First-principles data

Crystal	Symmetry	Case	Theory	Remark	Calculated electronic band gap [eV]	experiment
Cs6AgAuO2	P-6m2	-	evGW@r²SCAN	-	2.55	-
Pd8SbTe2	-	thin (100)-oriented layer, with a thickness of about 7 Å, orientation given in the ordered crystal's own axes	HSE06 hybrid DFT	-	0.00	-
HfTaSe2Te2	Cm	free-standing 2D crystal, 1 ML	optB86b-vdW	-	0.00	-
InGaS2	P21/m	-	HSE06 hybrid DFT	-	1.55	-
ZrTeS4	P2/m	-	r²SCAN+D3(BJ)	-	1.17	-
RuSeTe	P21/c	(100) face, slab thickness = 12.3 Å	HSE06 hybrid DFT	-	1.48	-
MgIrRhAl	F-43m	-	DFT-LDA	-	0.00	-
YbNiAl	P-62m	(10-10) face, slab thickness = 5.7 Å	HSEsol	-	0.00	-
Pt2NiCu3	I41/amd	(001) face, slab thickness = 11.0 Å	HSE06 hybrid DFT	-	0.00	-
Rh8Pt	-	thin (110)-oriented layer, film thickness ~11 Å, {100}-oriented with respect to the parent cubic axes, Ir in place of the outermost Rh	HSE06 hybrid DFT	-	0.00	-
ordered MnSi1.5Ge0.5	Amm2	-	HSE12s	-	0.00	-
Zr3CoBi	P21/m	-	r²SCAN+rVV10	-	0.00	-
Pt4Ag	R-3m	(0001) face, slab thickness = 11.6 Å	HSE06 hybrid DFT	-	0.00	-
ordered InP0.5As0.5	Pca21	(100) face, slab thickness = 7.3 Å	HSE06 hybrid DFT	-	1.93	-
TiMn2Sb	Fm-3m	(110) face, slab thickness = 6.4 Å	vdW-DF2	doubtful	0.00	-
MoFe2Pt3	P4/mmm	(101) face, slab thickness = 10.5 Å	HSE06 hybrid DFT	-	0.00	-
BiTaO4	Cm	(010) surface, 3.9 Å film	HSE06 hybrid DFT	-	4.62	bulk BiTaO4 (phase not stated): band gap 2.7 eV
NbVO5	P21/m	-	r²SCAN+D3(BJ)	-	2.11	-
ordered CdSe0.5Te0.5	Cm	(010) face, slab thickness = 6.7 Å	r2SCAN meta-GGA	-	2.08	-
Cu2AlBSe4	I-4	(100) surface, 5.4 Å film	HSE06 hybrid DFT	doubtful: the cells may differ in a second way, such as a distortion that only some of them made, so their differences needn't come from the stated change	1.91	-
La3Pd2NiSn3	P-62m	(10-10) face, slab thickness = 6.6 Å	GGA-PBEsol	-	0.00	-
Ru2CoCu	P-6m2	-	PBEsol+DMFT	-	0.00	-
Ca5Mg4Y	P4/mmm	-	HSEsol	-	0.00	-
Ga2In2As3Sb	Cmm2	-	HSE06 hybrid DFT	-	0.30	-